Simulation summary

a-SiO2 (4.1 OH/nm²), reaction O-H* + Ru(EtCp)(NC4H4) → O-Ru(EtCp)* + pyrrole (Ru(EtCp)(NC4H4) = (ethylcyclopentadienyl)(pyrrolyl)ruthenium) at a full inhibitor layer of bis(dimethylamino)dimethylsilane (bound by SiMe2(NMe2)2 + H* → SiC4H12N* + C2H7N; 2.1 per nm²), less one molecule per cell,, 1.45 nm² surface unit cell, gas-phase pressure of 10 Pa / transition-state theory on ωB97M-V//r2SCAN+rVV10 (remark: not checked against measurements; no saddle was found; one patch of a glass that a learned potential made; the products lie above the transition state; the reference layer relaxed to a lower form; the slab has a lower form; with estimated vibrations) / log10 of the reactive sticking coefficient at 250 °C: -12.0